DFT results

According to GGA-PBEsol, AlKS2 (space group C2) (remark: doubtful) has a directionally averaged hole effective mass (harmonic mean) of 2.401 m₀.

According to r²SCAN, Cd2Mg3ZnTe6 (space group P1) has a directionally averaged hole effective mass (harmonic mean) of 0.340 m₀, a highest Γ-point phonon frequency of the simulation cell of 262.3 cm⁻¹ and an energy relative to the composition-weighted average of CdZn2Te3 and CdMg2Te3 in their Cc forms of 4.927 meV atom⁻¹.

According to r2SCAN-L, GaAuHf (space group F-43m) has a directionally averaged hole effective mass (harmonic mean) of 0.515 m₀.

According to optB88-vdW, GaInRb2H4 (space group Amm2) (remark: doubtful) has a directionally averaged hole effective mass (harmonic mean) of 0.253 m₀.

At the r²SCAN level, BiIrTi (space group F-43m) shows a directionally averaged hole effective mass (harmonic mean) of 0.363 m₀, a Voigt–Reuss–Hill shear modulus of 52.10 GPa, an E_VRH of 140.2 GPa, an elastic constant C11 of 224.6 GPa and an elastic constant C12 of 115.5 GPa.

At the GGA-PBEsol level, KRbCsP (space group F-43m) shows a directionally averaged hole effective mass (harmonic mean) of 0.836 m₀, a Voigt–Reuss–Hill shear modulus of 7.44 GPa, an E_VRH of 19.40 GPa, an elastic constant C11 of 23.41 GPa and an elastic constant C12 of 12.90 GPa.

According to r2SCAN+D3(BJ), Mg2Cl3Br (space group Pmm2) (remark: doubtful) has a directionally averaged hole effective mass (harmonic mean) of 1.817 m₀.

At the r²SCAN level, RhKSe2 (space group P-3m1) shows a directionally averaged hole effective mass (harmonic mean) of 1.422 m₀.